Computed values

According to r2SCAN+rVV10, the reaction [C2H6N]* + RuCp2 → C5H5* + [C2H6N]Ru(C5H5) (RuCp2 = bis(cyclopentadienyl)ruthenium) at a full inhibitor layer of bis(dimethylamino)dimethylsilane (bound by SiMe2(NMe2)2 → SiC4H12N* + C2H6N*; 1.1 per nm²), less one molecule per cell, on bare TiN(100) (1.78 nm² cell) (remark: not checked against measurements; from a constrained structure, not a true saddle) has a TS energy relative to separated reactants of 3.45 eV and a barrier height measured from the adsorbed state of 4.29 eV. At the PBEsol ΔSCF on r2SCAN+rVV10 geometries level, a C atom (bonded to 2 H, O and C; one of 4 alike) of gaseous tetraethoxohafnium (Hf(OEt)4) (free molecule) (remark: its lab check passed, but lacked some of these elements) shows a C 1s BE (vs. E_vac, one-point calibration to experiment) of 291.81 eV and a carbon 1s core-electron binding energy shift (ΔCEBE) from C bonded to 4 H in gaseous CH4 of 0.97 eV. At the r²SCAN level, Rh vacancy at the intrinsic (111) stacking fault of elemental rhodium (Fm-3m) shows a defect relaxation volume away from the fault, in the bulk-like region of -5.0 Å^3. At the rev-vdW-DF2 level, the reaction CH3C(CH2)NCH* → CH2C(CH2)NCH* + H* on Si-terminated CoSi2(111) (remark: not checked against measurements) shows a ΔE_rxn (species adsorbed separately) of 0.09 eV. At the HSE06 on r2SCAN geometries level, a Zn atom (bonded to 4 O; 3.91 Å from the defect) at interstitial H (charge -1; as H on metal; nearest metals Ga at 1.5 Å, Ga at 3.6 Å, Ga at 3.6 Å and Zn at 3.9 Å) in underdense amorphous InGaZnO4 of density 4.75 g/cm³ (remark: such values missed their lab check; a learned potential made the glass; usually not the lowest form at this charge) shows a ⁶⁷Zn quadrupole coupling constant (C_Q) of -22.7 MHz. According to r²SCAN, Ge-doped 4H-SiC (P6₃mc, 1.0×10²¹ cm⁻³, 2.08% of C sites substituted) (periodic array of neutral dopants, site beside 4 Si (quasi-cubic), at the undoped r2SCAN lattice, site symmetry 3m) (remark: not checked against measurements; another form is close in energy, and other methods may prefer it) has a c-axis strain εc for an unconstrained cell of 0.575 %, a relative change in lattice parameter perpendicular to c at zero stress of 0.555 %, a dopant-induced linear strain normalized to dopant density of 5.57 Å^3 and a calculated band gap change due to dopant-induced lattice strain alone of 0.000 eV. At the r2SCAN+rVV10 level, monoclinic HfO2 (P21/c) alloyed with Sc and P at 9.38% and 9.38% of the metal sites, respectively (stress-free, Hf26Sc3P3O64 SQS supercell, one configuration) (remark: not checked against measurements) shows a one third of the trace of the optical dielectric tensor of 4.41. According to scalar-relativistic LDA, an isolated pair of neutral Fe and W atoms (lowest electronic state found, head-on collision, by centre-of-mass energy) (remark: not checked against measurements) has a classical turning point at 300 eV of 0.838 Å, a classical turning point at 1000 eV of 0.636 Å and a classical turning point at 3000 eV of 0.4622 Å. According to scalar-relativistic r2SCAN, an isolated pair of neutral He and Ti atoms (lowest electronic state found) has a gap from the lowest to the next electron configuration found with the atoms 1.5 Å apart of 0.64 eV, a gap from the lowest to the next electron configuration found with the atoms 1.6 Å apart of 0.53 eV, a gap from the lowest to the next electron configuration found with the atoms 1.8 Å apart of 0.37 eV, a gap from the lowest to the next electron configuration found with the atoms 2 Å apart of 0.25 eV, a gap from the lowest to the next electron configuration found with the atoms 2.2 Å apart of 0.17 eV and a gap from the lowest to the next electron configuration found with the atoms 2.4 Å apart of 0.11 eV. According to a collision-limit estimate on CCSD(T)//PBE0-D3(BJ), the gas-phase reaction YCp2(OtBu) → YCp2 + OtBu (remark: not checked against measurements; the program warned about an electronic state) has a log10 of the upper-bound first-order rate constant (s⁻¹) in the high-pressure limit at 200 °C of -36.0, a log10 of the upper-bound first-order rate constant (s⁻¹) in the high-pressure limit at 300 °C of -26.3 and a log10 of the upper-bound first-order rate constant (s⁻¹) in the high-pressure limit at 400 °C of -19.5. According to r2SCAN+rVV10, a surface O atom (bonded to Si, and to Hf of the adsorbate; 0.3 Å below the adsorbate-free surface's top heavy atom) beside the adsorbed product of the step O-Hf(C5H5)2Cl* + H2O → O-Hf(C5H5)2(OH)* + HCl (earlier: HfCp2Cl2 binds at O-H and loses Cl as HCl) on hydroxylated α-cristobalite SiO2(101) (single silanols, 4.9 OH/nm²) (θ = 0.61 nm⁻²) (remark: the product may have lower forms) has a r(O-Si) of 1.59 Å and a d(O–Hf_ads) of 1.97 Å. At the r2SCAN on r2SCAN+rVV10 geometries level, a surface Ga atom (bonded to 3 As, and to Cl of the adsorbate; 0.2 Å below the adsorbate-free surface's top heavy atom) beside reacted SiH2Cl2 (split into ClH2Si (on As) and Cl (on Ga)) on clean GaAs(110) (θ = 0.74 nm⁻²) (remark: other products may be lower) shows an initial-state Bader charge of Ga (no core hole) of 0.95 e and a Ga Bader charge (core-hole state, incl. hole charge) of 0.95 e. According to LAK + Landauer transport, the [1-100](11-24) symmetric tilt GB (tilt axis, then GB plane) in hcp Hf (remark: the same calculation in r2SCAN missed its lab check; may include another fault beside the boundary; a lower structure may exist; may depend on the cell's size; the boundary is a wide layer) has an AR of 3.73 fΩ m², a mean probability of electron backscattering at the interface of 66.8 % and a specific Landauer conductance (per unit area) of 0.1790 ×10¹⁵ S/m². At the scalar-relativistic r2SCAN level, the isolated neutral Mn–Ge diatomic system (lowest-energy electronic solution found) shows a HOMO eigenvalue at an interatomic distance of 2 Å of -5.01 eV and a HOMO eigenvalue at an interatomic distance of 2.2 Å of -4.91 eV. At the binary-encounter-Bethe (BEB) theory on Hartree-Fock orbitals with an ωB97M-V threshold level, gaseous Al(NH2)3 (name: triamidoaluminium) (remark: not checked against measurements) shows an electron-impact TICS at 70 eV of 10.8 Å², an electron-impact TICS at 100 eV of 10.5 Å², an electron-impact TICS at 200 eV of 8.32 Å², an electron-impact TICS at 500 eV of 4.88 Å² and an electron-impact TICS at 1000 eV of 2.96 Å². At the harmonic transition-state theory on rev-vdW-DF2 level, the reaction CH3NC* → CH2NC* + H* on Si-terminated MnP-type RhSi(011) (axes b < a < c) (remark: this method missed its lab check on barriers) shows a 200 °C forward rate constant, log10(k/s⁻¹) of 1.0, a 300 °C forward rate constant, log10(k/s⁻¹) of 3.1, a 400 °C forward rate constant, log10(k/s⁻¹) of 4.6 and a lg(k_rev/s⁻¹) at 300 °C, site-normalised, unit coverages of 3.7. At the B3LYP-D4/C-PCM with no outer waters level, the [Mn(CH2N5)(H2O)5]⁺ cation in water (octahedral, sextet, ligand bound by 1 ring N; ligand, in any protonation state: 5-aminotetrazolate) shows a r(O–H) for the most positive H of 0.971 Å, a ZPE of 456.3 kJ/mol and a CN of Mn of 6. According to CCSD(T) with measured sublimation enthalpies and rev-vdW-DF2's formation energy of the solid, the reaction Ru(EtCp)2(g) + Al(C2H5)3(g) → RuAl(s) + 2 cyclo[C(CHCH3)CHCHCHCH](g) + 3/2 C2H4(g) + 3/2 C2H6(g) + H2(g) has a reaction enthalpy ΔH at T = 298 K of 1.65 eV. According to scalar-relativistic MP2, an isolated pair of neutral Mo atoms (lowest electronic state found, classical scattering by the repulsive part of the potential, by centre-of-mass energy) (remark: not checked against measurements; less sure, as one determinant describes the pair poorly; far from CCSD(T), as second order isn't enough) has a diffusion cross section at 100 eV of 4.32 Å², a diffusion cross section at 300 eV of 2.96 Å², a diffusion cross section at 1000 eV of 1.74 Å² and a diffusion cross section at 3000 eV of 0.918 Å². According to r²SCAN, a dangling bond on an N atom bonded to two Si, near the Si3N4–Si(001) interface (3.0 Å into the amorphous Si3N4 from interface 1, total charge 0, reaction: N• + H2 → N-H + H) (remark: one path at one site in one model; the released atom ends up bonded, not free; an end point may not be fully relaxed; not checked against measurements) has a reverse reaction barrier of 1.07 eV. According to rev-vdW-DF2, the band of the Hf-Cl stretch of Cl bonded to Hf (the higher in wavenumber of 2 such; one mode per cell) at the reacting site after the step HfCl4 → HfCl3* + Cl* on clean p(2×2)-reconstructed Si(100) surface with asymmetric dimers (1.2 nm² supercell) (remark: the product may have lower forms) has a harm. freq. of 383 1/cm. According to r2SCAN with spin–orbit coupling, zirconium disilicide (Cmcm) (remark: not checked against measurements) has a spin-summed Fermi surface area of 12.6 Å⁻², an average Fermi velocity of 6.84 ×10⁵ m/s and a g(EF), electronic density of states per atom at the Fermi level of 0.206 states/(eV atom). According to PBEsol (partly with r2SCAN force constants) + T-matrix and Boltzmann transport, Hf on Mg's site in MgO (Fm-3m) (charge +2, no free-carrier scattering) (remark: the same calculation in r2SCAN missed its lab check on dopants that give free carriers; the defect's scattering is probably a little low) has a defect concentration giving ΔκL/κL,0 = −10% at 300 K of 1.6e+19 cm^-3 and a defect concentration giving ΔκL/κL,0 = −50% at 300 K of 2.2e+20 cm^-3. According to DD-PBE0 on HSE06 geometries, H in an interstitial position paired with an Al atom occupying a Si lattice site in beta-trisilicon tetranitride (charge -1, spin 1/2, about Cs symmetry, nucleus: H with 3 N at 2.37 to 2.51 Å, 1 Al at 2.59 Å and 1 Si at 2.71 Å, part of the defect and with the most spin) (remark: this charge is never the stable one) has an A_iso(¹H) of 1356 MHz, a ¹H dipolar hyperfine coupling T (A∥ = a_iso + 2T) of 1.19 MHz and a ∫(ρ↑ − ρ↓) dV over the atom's Voronoi cell of 0.801 electrons.